crystal & system & functional & remark & IR band intensity per simulation cell (electric field along the surface normal) [km/mol] \\
\hline
clean Si(001)-2×1 & band of the scissor of GeH2 bonded to Ge (mixed with the scissor of GeH2 bonded to two Ge; one mode per cell) at the reacting site after the step Ge2H6(g) → Ge2H5* + H* (at neighbouring atoms of two dimers in one row (bare Si and bare Ge)), 2.4 nm² cell & r2SCAN+rVV10 & not checked against measurements; the product may have lower forms & 0.5 \\